LDA gives GaKGeO₄ (P6₃) an average electron effective mass of 0.39 m_0. LDA predicts that HInO₂ (Pmn2₁) has an average electron effective mass of 0.23 m_0. r2SCAN gives half-Heusler PtScSb an average electron effective mass of 1.09 m_0. PBE predicts that ordered Ba₀.₅Sr₀.₅HfO₃ (P4/mmm) (shear strain of +1.5% between the [110] and [001] directions) (remark: doubtful: the result may have an error that comes from the set-up or the analysis) has an average electron effective mass of 0.50 m_0. PBE+D3(BJ) predicts that NaBCl₄ (Cmcm) has an average electron effective mass of 0.48 m_0. PBE predicts that ZnPbTe₂ (P-4m2) (remark: doubtful: the gap is so narrow that the bands may be inverted) has an average electron effective mass of 0.23 m_0. PBEsol gives ordered Al₀.₅Ga₀.₅N (P3m1) an average electron effective mass of 0.23 m_0. PBE gives ZnSnMg₆Se₈ (C2/m) (under biaxial strain of -3% in the (001) plane) (remark: doubtful: the gap is so narrow that the bands may be inverted) an average electron effective mass of 0.29 m_0. r2SCAN predicts that titanium orthosilicate (TiSiO₄) (Cmmm) has an average electron effective mass of 0.91 m_0. PBE+D3(BJ) gives ordered In₀.₂₅Ga₀.₇₅Se₀.₅S₀.₅ (P3m1) (biaxially strained by +3.6% in the (10-10) plane, cell otherwise fixed) an average electron effective mass of 0.16 m_0. PBEsol gives B1 aluminum nitride (pressurized to 6 GPa) an average electron effective mass of 0.40 m_0. PBE gives BaGa2ZrO6 (P4/mmm) an average electron effective mass of 0.63 m_0. PBE+D3(BJ) gives AlGaO₃ (Pmn2₁) an average electron effective mass of 0.38 m_0. PBEsol gives ordered Ge₀.₂₅Si₀.₇₅O₂ (C2/m) (-1% [001] uniaxial strain) an average electron effective mass of 0.43 m_0. r2SCAN predicts that tantalum pentoxide (Ta₂O₅) (Pmmn) (-0.75% [010] uniaxial strain) has an average electron effective mass of 0.49 m_0. PBEsol gives a sheet of ScGe₂SbS₅ an average electron effective mass of 1.33 m_0. LDA predicts that SnGeSiS₆ (Cc) (pressurized to 2 GPa) has an average electron effective mass of 0.41 m_0. LDA predicts that ordered Na₀.₅Li₀.₅S (P6₃/mmc) (under biaxial strain of +1.5% in the (0001) plane) has an average electron effective mass of 0.37 m_0. PBE gives ordered Hf₀.₂₅Ti₀.₇₅O₂ (Pm) an average electron effective mass of 1.69 m_0. r2SCAN gives Cu2InScO4 (P-3m1) an average electron effective mass of 0.52 m_0. PBE predicts that a sheet of indium monotelluride (InTe) (isotropic in-plane strain of +2%) has an average electron effective mass of 0.14 m_0. PBEsol gives Ca2TiSnO6 (Pmm2) (at 16 GPa) (remark: doubtful) an average electron effective mass of 1.60 m_0. GLLB-SC predicts that OsSb2 (Pnnm) (-2% uniaxial strain along [100]) has an average electron effective mass of 0.70 m_0. WC predicts that YLiTe₂ (R3m) has an average electron effective mass of 2.44 m_0. PBEsol+D3(BJ) predicts that ordered AlP₀.₂₅As₀.₇₅ (Pmm2) (biaxially strained by +3% in the (001) plane, cell otherwise fixed) (remark: doubtful) has an average electron effective mass of 0.33 m_0. r2SCAN gives Si2C3 (I-4m2) (+1.2% uniaxial strain along [001]) an average electron effective mass of 0.36 m_0. PBEsol gives Li2SrSiO4 (P3121) (+3.38% shear strain between [11-20] and [1-100]) an average electron effective mass of 0.60 m_0. PBEsol predicts that ZrHf₂O₆ (I4/mmm) has an average electron effective mass of 0.90 m_0. LDA predicts that CuAlSe2 (R-3m) has an average electron effective mass of 0.34 m_0. PBE predicts that ZrAl₂SrO₆ (Imm2) (under biaxial strain of +0.8% in the (001) plane) has an average electron effective mass of 1.27 m_0. PBE predicts that ordered Hf₀.₅Zr₀.₅O₂ (Pc) (under biaxial strain of -2.4% in the (001) plane) (remark: doubtful) has an average electron effective mass of 1.37 m_0. PBEsol gives NaLaTe2 (R-3m) an average electron effective mass of 0.46 m_0.